Simulation summary

## TaNb2WCo8 [P3m1], neutral Nb vacancy (next to 12 Co, 1 Nb and 3 Ta), 36-atom cell, from the pure elements
HSE06 results
remark: doubtful: it includes the strain energy of another functional's geometry
formation energy: -13.99 eV

## monoclinic Te3 Ti2 [C2/m]
r2SCAN results
formation energy: -0.82 eV per atom

## KInGe2O6 [C2/c], (001) surface, 10.9 Å film
r2SCAN+D3(BJ)-ATM results
surface energy: 1.18 J/m²

## monoclinic Co4 Ir1 Rh2 [C2/m]
PBEsol results
shortest distance between two atoms: 2.487 Å

## KSnBr3 [Cmcm], (100) surface, 6.4 Å film
HSE06 results
calculated smallest direct gap: 1.890 eV

## orthorhombic As5 Co3 La3 Ni3 P1 [Cmme], close pair
PBEsol results
density of states within about 0.4 eV of the Fermi level: 0.597 states/eV per atom
interaction energy of the pair (negative for attraction): -0.076 eV

## monoclinic Au3 O6 Tl1 [C2/m], two-dimensional structure, 1 layer
r2SCAN+D3(BJ) results
calculated band gap: 2.02 eV

## monoclinic As3 Ba2 P3 [Cm]
r2SCAN results
transverse speed of sound in a polycrystal: 2.257 km/s
elastic Debye temperature: 249.9 K

## tetragonal Cd1 Li1 Rb1 S2 [I-4m2], neutral point defect V_{Li}, 25-atom cell, from the pure elements
HSE06 results
remark: doubtful: it includes the strain energy of another functional's geometry
formation energy: 3.63 eV

## orthorhombic As1 Mn2 P1(100) [Pmn21], 9.7 Å film
PBEsol results
density of states within about 0.2 eV of the Fermi level: 0.572 states/eV per atom
spin polarisation near the Fermi level: -25.21 %
largest spin moment on one atom: 2.756 μB

## monoclinic Ag2 Al1(100) [C2/c], 7.1 Å film
PET-MAD-S 1.6 (machine-learned potential) results
surface energy: 1.12 J/m²

## Al2O3 [Cmc21]
r2SCAN results
lattice constant a: 9.678 Å
lattice constant b: 5.507 Å
lattice constant c: 4.928 Å
density: 2.579 g/cm³
mean distance to the nearest neighbour: 1.724 Å
shortest distance between two atoms: 1.682 Å
measured: Al2O3 (trigonal, R-3c): density = 3.9 g/cm³

## HfMoN2 [P-6m2], neutral N-on-Hf antisite, 32-atom cell
r2SCAN results
mean outward shift of the defect site's first shell of neighbours: -0.357 Å
largest shift of a host atom: 0.657 Å

## Ta3MoSi2C6 [P3m1], P substituting for C (site 5 of 6), 1 in 24
PBEsol results
density of states within about 0.4 eV of the Fermi level: 0.405 states/eV per atom

## monoclinic Co1 O6 Re1 Sr2(010) [P21/c], 11.0 Å film
r2SCAN results
remark: not the ground state; doubtful
ionization potential: 4.52 eV

## monoclinic Hf1 In1 Pt4 [P21/m], neutral point defect In_{Hf}, 24-atom cell, from the pure elements
PET-OMAD-S (machine-learned potential) results
formation energy: 2.56 eV